## GeW2O8 [P2/c], (011) surface
r²SCAN results
surface formation energy: 0.3 J/m2

## ScB3O6 [#72]
HSE results
E_f: -2.8 eV/atom

## BaLaSmCuO5 [#65]
r2SCAN+rVV10 results
remark: without scattering by spins
κph,a (300 K, r2SCAN BTE): 3.49 W/(m K)
b-axis κl at T = 300 K obtained by solving the BTE with the r²SCAN functional: 3.22 W/(m K)
c-axis phonon thermal conductivity κph at T = 300 K (Boltzmann transport equation, r²SCAN meta-GGA): 4.02 W/(m K)
isotope-pure κph at T = 300 K, averaged over directions (BTE, r2SCAN): 3.60 W/(m K)
largest eigenvalue of κ_lat (r2SCAN, phonon BTE, T = 300 K): 4.02 W/(m K)

## Ag2S [#63], (102) facet
r2SCAN+rVV10 results
surface formation energy: 0.5 J/m2

## LaPdCd2 [#63], (130) facet
r2SCAN+rVV10 results
work function: 3.7 eV

## Ti6Ge5 [#72]
r²SCAN results
shear modulus μ: 93 GPa
Young's modulus E: 227 GPa

## NaGdTi2O6 [#26]
r2SCAN+U results
net spin moment: 0.0 μ_B/atom

## MgAl2GeN4 [#31], gap: HSE06, wavelength: 589, thickness: 500
r2SCAN with independent particles and HSE06's gap results
variation of the optical absorption onset with polarisation: 0.16 eV
linear absorption coefficient at a wavelength of 589 nm: 0.00 per μm
photovoltaic efficiency limit for an absorber thickness of 500 nm: 0.0 %
independent-particle electronic dielectric constant: 4.17
νd: 37.7

## ScCuGa5 [P4/mmm]
isotropic Eliashberg theory in r2SCAN results
r2SCAN-based critical temperature within the isotropic Migdal–Eliashberg formalism: 2.2 K

## Ca2NiRhSn2 [#26]
Ziman's formula (on r2SCAN's electron-phonon coupling, with PBEsol's spin-orbit correction) results
temperature coefficient of the phonon-limited resistivity at 300 K (r2SCAN, with any spin-orbit correction): 0.348 % per K

## Zr5Sn3B [#193], (11-20) facet
r²SCAN results
work function: 4.3 eV

## Ba2Sn3O8 [#186]
HSE results
calculated minimum direct band gap: 3.81 eV

## CuHgInTe3 [#20], temperature: 300
r²SCAN results
4ph scattering rate Γ_4ph normalised by the total rate for heat-carrying modes at 300 K (BTE with r2SCAN force constants): 26.1 %
phonon mean free path at which the normalized cumulative κL reaches 0.5 (BTE with r2SCAN, T = 300 K): 36.9 nm

## Cu2Te3 [#12]
HSE results
V/N: 24 A^3/atom

## Tm2Sc3S6 [C2/m]
r²SCAN results
shear modulus μ: 58 GPa
Young's modulus E: 141 GPa

## WMo3 [#72]
Meep, on r2SCAN results
contrast of the reticle's dense line/space pattern: 90.9 %
mask's best-focus shift between two pitches: 13.0 nm